At the r2SCAN+rVV10 level, a Ga atom (bonded to Cl, and to 3 Cu of the surface) of intact adsorbed GaCl on adsorbate-free Cu (111) facet (coverage 1.14 per nm²) shows a r(Ga-Cl) of 2.12 Å, a smallest r(Ga–Cu) to a substrate atom of 2.39 Å, a d_max(Ga–Cu_surf) of 2.41 Å and a height above the topmost non-hydrogen atom of the adsorbate-free surface of 1.9 Å.